Simulation summary

Calculations on a 2D form of InBr with DFT (PBEsol) yield an electron affinity of 2.77 eV. Calculations on a sheet of GeSe with DFT (PBE) yield an electron affinity of 3.39 eV. With DFT (PBEsol), we obtain for a 2D form of SnSSe an electron affinity of 5.23 eV. Calculations on a 2D form of SnBiSbTe4 (+2% in-plane uniaxial strain perpendicular to the shortest lattice vector) with HSE06@PBE yield an electron affinity of 4.39 eV. With PW91, we obtain for a sheet of Sn2Se3S an electron affinity of 5.43 eV. Calculations on a 2D form of FeGaO2Br2 (lattice parameters set to FeGaO2Cl2 values) with DFT (PBEsol) (remark: doubtful) yield an electron affinity of 5.75 eV. With HSE06@PBE, we obtain for a 2D form of MoO2Br2 (under an in-plane biaxial strain of +1%) an electron affinity of 4.93 eV. Calculations on a 2D form of MoCl3 with DFT (PBEsol) (remark: not the ground state) yield an electron affinity of 4.82 eV. Calculations on a 2D form of GeBiSbTe4 with hybrid DFT (HSE06) (remark: doubtful) yield an electron affinity of 4.21 eV. Calculations on a 2D form of CrSBr (+2.4% in-plane uniaxial strain perpendicular to the shortest lattice vector) with MS2 yield an electron affinity of 5.15 eV. With RPBE, we obtain for a 2D form of Cd3ICl5 (remark: doubtful) an electron affinity of 3.48 eV. Calculations on a 2D form of SnS2 with hybrid DFT (HSE06) yield an electron affinity of 4.89 eV.